Calculated properties

[PET-OMAD-S (machine-learned potential)] Ba2HgIn intermetallic [Fm-3m, #225]: frequency of the lowest Γ-point optical mode (negative values denote imaginary frequencies) = 35.41 1/cm
[PET-OMat-S (machine-learned potential)] TiCuAl2 [Fm-3m]: frequency of the lowest Γ-point optical mode (negative values denote imaginary frequencies) = 148.5 1/cm
[GGA-PBEsol] V3C4 (vanadium carbide) [Immm, #71]: frequency of the lowest Γ-point optical mode (negative values denote imaginary frequencies) = -214.2 1/cm
[MACE-MPA-0 (machine-learned potential)] TiCoAl intermetallic [I4mm, #107]: frequency of the lowest Γ-point optical mode (negative values denote imaginary frequencies) = 143.2 1/cm
[r²SCAN] wurtzite InSb: frequency of the lowest Γ-point optical mode (negative values denote imaginary frequencies) = 31.52 1/cm, direction-averaged lattice contribution to the thermal conductivity at 300 K = 13.06 W/m·K, lattice thermal conductivity κ⊥ (normal to c) at 300 K = 12.87 W/m·K, phonon thermal conductivity along the c-axis at 300 K = 13.44 W/m·K, isotopically pure lattice thermal conductivity κ_pure at 300 K, averaged over x, y and z = 13.12 W/m·K; vs lab value: InSb (cubic, F-43m): thermal conductivity = 0.17 W/(cm K) (300 K); InSb (zincblende, F-43m): thermal conductivity = 18 W/(m K) (298 K), thermal conductivity = 17 W/(m K) (298 K)
[SevenNet-0 (machine-learned potential)] Hg2Pb4Se2TeS3 [C2, #5] (remark: doubtful: it relaxed to a cell whose proportions differ from the given one's by over 8%): frequency of the lowest Γ-point optical mode (negative values denote imaginary frequencies) = -28.30 1/cm
[SevenNet-l3i5 (machine-learned potential)] Pb2CrO4 [I4/mmm], on the lattice of Ba2CrO4: frequency of the lowest Γ-point optical mode (negative values denote imaginary frequencies) = -162.2 1/cm
[HSE] L12 Ni3Co [Pm-3m]: frequency of the lowest Γ-point optical mode (negative values denote imaginary frequencies) = 197.7 1/cm
[GGA-PBEsol] PtS (platinum sulfide) [P4_2/m, #84], biaxially strained by +1.5% in the (001) plane, cell otherwise fixed: frequency of the lowest Γ-point optical mode (negative values denote imaginary frequencies) = 67.95 1/cm
[DFT-LDA] CoPt3Si8 (cobalt platinum silicide) [Pm-3m, #221]: frequency of the lowest Γ-point optical mode (negative values denote imaginary frequencies) = 99.64 1/cm
[GGA-PBEsol] ordered HgS0.6Se0.4 [R3m, #160] (remark: metallic, and in good metals electrons carry most of the heat; the lattice part leaves out scattering by electrons, so may be too high): frequency of the lowest Γ-point optical mode (negative values denote imaginary frequencies) = 18.02 1/cm, direction-averaged lattice contribution to the thermal conductivity at 300 K = 0.752 W/m·K, lattice thermal conductivity κ⊥ (normal to c) at 300 K = 0.816 W/m·K, isotopically pure lattice thermal conductivity κ_pure at 300 K, averaged over x, y and z = 0.754 W/m·K
[PET-OMat-S (machine-learned potential)] In4N3As [P3m1, #156], uniaxial strain ε = -1.2% along [0001]: frequency of the lowest Γ-point optical mode (negative values denote imaginary frequencies) = 37.54 1/cm
[GGA-PBEsol] ZrCrCN [R3m, #160] (remark: not the ground state): frequency of the lowest Γ-point optical mode (negative values denote imaginary frequencies) = 182.1 1/cm
[GGA-PBEsol] MgIn2SnO6 [R3], +0.5% uniaxial strain along [1-100]: frequency of the lowest Γ-point optical mode (negative values denote imaginary frequencies) = 133.1 1/cm, average high-frequency dielectric constant = 4.522, static refractive index n(0) averaged over directions = 2.127
[MACE-MPA-0 (machine-learned potential)] LuCuO2 (lutetium copper oxide) [R-3m, #166]: frequency of the lowest Γ-point optical mode (negative values denote imaginary frequencies) = 105.2 1/cm
[HSEsol] Ca2CuO3 (calcium copper oxide) [Immm, #71], uniaxial strain ε = -3% along [100]: frequency of the lowest Γ-point optical mode (negative values denote imaginary frequencies) = 163.7 1/cm
[GGA-PBEsol] Pt [P6_3/mmc, #194]: frequency of the lowest Γ-point optical mode (negative values denote imaginary frequencies) = 25.01 1/cm
[PET-OMat-S (machine-learned potential)] Zr2RuSi2 (zirconium ruthenium silicide) [Immm, #71], uniaxial strain ε = -1% along [001]: frequency of the lowest Γ-point optical mode (negative values denote imaginary frequencies) = 159.9 1/cm
[SevenNet-0 (machine-learned potential)] CsGeSbI6 [P312]: frequency of the lowest Γ-point optical mode (negative values denote imaginary frequencies) = 20.79 1/cm
[PET-OMAD-S (machine-learned potential)] Cs2SCl6 [Fm-3m, #225]: frequency of the lowest Γ-point optical mode (negative values denote imaginary frequencies) = 49.76 1/cm, direction-averaged lattice contribution to the thermal conductivity at 300 K = 0.544 W/m·K, isotopically pure lattice thermal conductivity κ_pure at 300 K, averaged over x, y and z = 0.574 W/m·K
[GGA-PBEsol] Fe2Pt intermetallic [Fd-3m, #227]: frequency of the lowest Γ-point optical mode (negative values denote imaginary frequencies) = 121.1 1/cm
[PET-MAD-S 1.6+D3(BJ) (machine-learned potential)] In2GaAl2N5 (indium gallium aluminum nitride) [Imm2, #44]: frequency of the lowest Γ-point optical mode (negative values denote imaginary frequencies) = 94.81 1/cm, direction-averaged lattice contribution to the thermal conductivity at 300 K = 85.83 W/m·K, isotopically pure lattice thermal conductivity κ_pure at 300 K, averaged over x, y and z = 88.05 W/m·K
[GGA-PBEsol] CdB2O4 [Cccm, #66], uniaxial strain ε = +0.8% along [100]: frequency of the lowest Γ-point optical mode (negative values denote imaginary frequencies) = 43.12 1/cm, average high-frequency dielectric constant = 3.537, static refractive index n(0) averaged over directions = 1.881
[r2SCAN+rVV10] ordered TiS0.25Te1.75 [P3m1, #156], lattice parameters set to Mo4STe7 values: frequency of the lowest Γ-point optical mode (negative values denote imaginary frequencies) = 14.35 1/cm
[GGA-PBEsol] WAl3 intermetallic [Pm-3m, #221]: frequency of the lowest Γ-point optical mode (negative values denote imaginary frequencies) = 189.1 1/cm
[r²SCAN] PbTe (lead telluride) [P6_3/mmc, #194], under biaxial strain of +1.2% in the (11-20) plane: frequency of the lowest Γ-point optical mode (negative values denote imaginary frequencies) = -40.94 1/cm
[GGA-PBEsol] KAg2 intermetallic [Imma, #74]: frequency of the lowest Γ-point optical mode (negative values denote imaginary frequencies) = 44.68 1/cm
[SG4] ordered MgS0.2Te0.8 [I-4, #82]: frequency of the lowest Γ-point optical mode (negative values denote imaginary frequencies) = 55.98 1/cm, average high-frequency dielectric constant = 5.521, static refractive index n(0) averaged over directions = 2.350, extraordinary minus ordinary refractive index = -0.005
[PET-OMat-S (machine-learned potential)] Fe2NiPb intermetallic [F-43m, #216]: frequency of the lowest Γ-point optical mode (negative values denote imaginary frequencies) = 147.3 1/cm
[rVV10] B4P3N [Imm2], +1% biaxial strain in the (010) plane: frequency of the lowest Γ-point optical mode (negative values denote imaginary frequencies) = 60.42 1/cm
[GGA-PBEsol] CaCuO2 [P4/mmm], +1.5% uniaxial strain along [110]: frequency of the lowest Γ-point optical mode (negative values denote imaginary frequencies) = 115.9 1/cm
[GGA-PBEsol] Cd3Mg2S3Se2 [R3m, #160], under biaxial strain of +3% in the (0001) plane: frequency of the lowest Γ-point optical mode (negative values denote imaginary frequencies) = 28.60 1/cm